{"formula": "electron-attachment-induced cleavage of vapor-phase SiH3Br into neutral SiH3 and the atomic bromine anion", "xc": "B2GP-PLYP-D3(BJ)//ωB97X-D3(BJ)", "remark": "not checked against measurements", "thermochemical threshold energy at 0 K [eV]": 0.63}
{"formula": "gas-phase dissociative electron attachment e⁻ + BCl(NEtMe) → BCl + NEtMe⁻", "xc": "ωB97M-V//ωB97X-D3(BJ)", "remark": "not checked against measurements", "thermochemical threshold energy at 0 K [eV]": 2.96}